DFT results

r²SCAN+U gives Co3 Fe6 Ga3 O16 (Pm) an atomic volume of 10.5 Å³ per atom.